| Crystal | System | Functional | Remark | Result |
|---|---|---|---|---|
| a free-standing (011) film of 6 cation layers cut from polar orthorhombic (Pca21) HfO2 | polar axis c, 1×2 cell, with 1 × (O²⁻ added on the positive face and O²⁻ taken off on the negative face) per 74 Å² cell | PBEsol on r²SCAN+rVV10 geometries | not checked against measurements | surface energy (mean of both faces) 1.6 J/m2; ΔE_tot w.r.t. the bulk P21/c phase 680.3 meV per cation; bulk energy of the parent phase with respect to monoclinic P21/c bulk 60.0 meV per cation; ΔE per added surface charge pair vs. the bare slab (ΔE < 0 is favorable) -2.168 eV; difference in vacuum energy level, positively poled face minus negatively poled face -0.60 eV |
| unsupported 6-cation-layer ZrO2 (-111) slab cleaved from the monoclinic P21/c phase | adsorbate-free (2 × 1) surface unit cell | r²SCAN on r²SCAN+rVV10 geometries | not checked against measurements | surface energy (mean of both faces) 1.1 J/m2; ΔE_tot w.r.t. the bulk P21/c phase 263.0 meV per cation; abs. face-to-face vacuum-level offset 0.00 eV |